First-principles data

ordered HgSe0.5Te0.5 (R3m), +4.5% biaxial strain in the (11-20) plane; PET-OMat-S (machine-learned potential); average volume per atom 35.7 Å3/atom
Ag2 Br6 Te1 (R-3); HSE06+D3; unit cell dimension a 7.085 Å; c 18.86 Å; density 4.999 g/cm³; mean NN distance 2.732 Å; mean separation ⟨d⟩ between silver and its 6 closest neighbors 2.917 Å
Co2 Mn1 Pd1 (P4mm), at 3 GPa; PBEsol; density of states within about 0.2 eV of the Fermi energy 0.828 states/eV per atom; mean carrier speed at the Fermi energy 2.845 10⁵ m/s; spin polarization near the Fermi level -24.32 %; maximum atom-resolved spin moment 3.365 Bohr magnetons
Ag1 Au1 Li6 O2 (P-6m2); WC (remark: doubtful: it includes the strain energy of another functional's geometry); enthalpy of formation -0.94 eV per atom